PBEsol run on BaMgSnSe4 [P4/nbm] (remark: without LO-TO splitting) finished: highest zone-center phonon = 314 cm⁻¹
PBEsol run on beta-tellurium(VI) oxide (remark: without LO-TO splitting) finished: highest zone-center phonon = 797 cm⁻¹